TiCrNiAl (F$\bar{4}$3m), +2.4% uniaxial strain along [001], other dimensions held by DFT (PBEsol) => net magnetic moment μ 0.3 Bohr magnetons per atom